{"formula": "Sn4CaSr3O12", "sg": "Pm, #6", "case": "at a temperature of 600 K", "xc": "r2SCAN meta-GGA", "cutoff frequency for 50% of the phonon heat transport in 100 nm grains [cm⁻¹]": 70, "cutoff frequency for 90% of the phonon heat transport in 100 nm grains [cm⁻¹]": 505}
{"formula": "spinel Co3Se4", "sg": "Fd-3m", "case": "at 600 K", "xc": "r2SCAN meta-GGA", "cutoff frequency for 50% of the phonon heat transport in 100 nm grains [cm⁻¹]": 75, "cutoff frequency for 90% of the phonon heat transport in 100 nm grains [cm⁻¹]": 164}
{"formula": "Lu2CaO4", "sg": "Pnma, #62", "case": "at a temperature of 300 K", "xc": "r2SCAN meta-GGA", "cutoff frequency for 50% of the phonon heat transport in 100 nm grains [cm⁻¹]": 80, "cutoff frequency for 90% of the phonon heat transport in 100 nm grains [cm⁻¹]": 211}
{"formula": "Dy2SrS4", "sg": "Pnma, #62", "case": "at a temperature of 600 K", "xc": "r2SCAN meta-GGA", "cutoff frequency for 50% of the phonon heat transport in 100 nm grains [cm⁻¹]": 49, "cutoff frequency for 90% of the phonon heat transport in 100 nm grains [cm⁻¹]": 114}
{"formula": "Cu4Gd4Rb2S9", "sg": "C2/m, #12", "case": "at a temperature of 300 K", "xc": "r2SCAN meta-GGA", "cutoff frequency for 50% of the phonon heat transport in 100 nm grains [cm⁻¹]": 39, "cutoff frequency for 90% of the phonon heat transport in 100 nm grains [cm⁻¹]": 107}
{"formula": "Ba5PtSe4", "sg": "I4/mmm", "case": "at 300 K", "xc": "r²SCAN+rVV10", "cutoff frequency for 50% of the phonon heat transport in 100 nm grains [cm⁻¹]": 59, "cutoff frequency for 90% of the phonon heat transport in 100 nm grains [cm⁻¹]": 101}
{"formula": "CrEuTeO6", "sg": "P-31c, #163", "case": "at a temperature of 300 K", "xc": "r2SCAN meta-GGA", "cutoff frequency for 50% of the phonon heat transport in 100 nm grains [cm⁻¹]": 83, "cutoff frequency for 90% of the phonon heat transport in 100 nm grains [cm⁻¹]": 305}
{"formula": "SnHfCa2N4", "sg": "P2/m, #10", "case": "at a temperature of 300 K", "xc": "r2SCAN meta-GGA", "cutoff frequency for 50% of the phonon heat transport in 100 nm grains [cm⁻¹]": 133, "cutoff frequency for 90% of the phonon heat transport in 100 nm grains [cm⁻¹]": 299}